First-principles data

| crystal | symmetry | case | method | remark | result |
|---|---|---|---|---|---|
| Ba2AgSi | R3m | (11-20) surface, 4.6 Å film | HSE06 | doubtful | density of states within about 0.2 eV of the Fermi energy 0.550 states/eV per atom |
| orthorhombic Co12 Mo1 Ta1 Ti2 | Fmm2 | - | PET-OMat-S (machine-learned potential) | - | polycrystalline transverse sound velocity 3.105 km/s; θ_D from the mean sound velocity 454.7 K |